Computed values

crystal	symmetry	case	theory	mean biaxial stress (tension positive) [GPa]
Al1 Ga1 In6 N8	P3m1, trigonal	(0001) plane strained biaxially by +3%, remaining dimensions unchanged	DFT (LDA)	9.860
Na2CaSnO4	C2/m	+1.6% biaxial strain in the (010) plane	DFT (LDA)	2.838